Computed values

At the DFT-PBEsol level, antimony on the tin site (site 2 of 2) in ordered Sn0.375Si0.625 in I-42m, #121 (substitution level 1/15) (remark: doubtful) shows a substitution energy E_sub of 0.70 eV.
According to DFT (r2SCAN), Ag2LaZn2 (100) in I4/mmm, #139 (8.5 Å thick layer) has a mean NN distance of 2.683 Å, a vertical distance between the film's topmost and bottommost nuclei of 6.550 Å and a shortest nearest-neighbor distance of 2.421 Å.
According to hybrid DFT (HSE06), Cu2GeHgS3Te (010) in Cm, #8 (11.9 Å thick layer) has a calculated smallest direct gap of 1.618 eV.
According to PBEsol+D3, lithium on the mercury site in ordered Cd0.25Hg0.25Zn0.5Se in Pmm2, #25 (substitution level 1/4) (remark: doubtful: it includes the strain energy of another functional's geometry) has a substitution energy E_sub of -1.07 eV.